DFT results

| Crystal | Symmetry | Case | Method | Result |
|---|---|---|---|---|
| SnGeTe2 | R-3m | +1% [11-20] uniaxial strain | PBEsol | E_strain 0.568 meV per atom; applied uniaxial stress (σ > 0 for tension) 0.691 GPa |
| Cd2BeS2Se | P3m1 | - | PBE | theoretical lowest direct bandgap 0.890 eV |
| Sr3CrN3 | P6_3/m | +2% [1-100] uniaxial strain | PBEsol | near-Fermi-level density of states (DOS, window half-width ≈ 0.4 eV) 0.261 states/eV per atom |
| K2ZrWO6 | P4/mmm | applied [110]–[001] shear of +1.5% | PBEsol | near-Fermi-level density of states (DOS, window half-width ≈ 0.2 eV) 0.097 states/eV per atom; E_strain 0.699 meV per atom; shear stress τ 1.134 GPa |